Calculated properties

Mg3Se4 (space group No. 164), gap: HSE06, wavelength: 310, period: 100, width: 30, height: 150 by r2SCAN+rVV10 with the gap of HSE06, with independent particles → film refractive index at 310 nm 2.70, film extinction coefficient at 310 nm 0.67